DFT results

| Formula | System | Functional | Remark | Result |
|---|---|---|---|---|
| C–N bond cleavage in chemisorbed CN, leaving C and N adatoms on Ni(111) | - | rev-vdW-DF2 | - | C-N distance in the transition state (breaking bond) 1.88 Å; magnitude of the transition state's imaginary frequency (rigid slab) 507 cm-1; net Bader charge on the adsorbate in the transition state -1.07 e; zero-point correction to the forward barrier -0.04 eV |
| coherent rutile TiO2/GeO2 multilayer with periodic (100) stacking | single-domain P2/m phase at 0 K, repeating sequence of 7 and 1 cation layers, strain clamped at the stress-free state, undistorted rutile axes | LDA | the same calculation in r2SCAN+rVV10 missed its lab check; undoped rutile TiO2 comes out much too soft | permittivity between fields of ±1 MV/cm (normal to the layers) 74.6; polarization induced by 1 MV/cm (normal to the layers) 6.51 μC/cm²; energy density stored at 1 MV/cm (normal to the layers) 3.25 J/cm³ |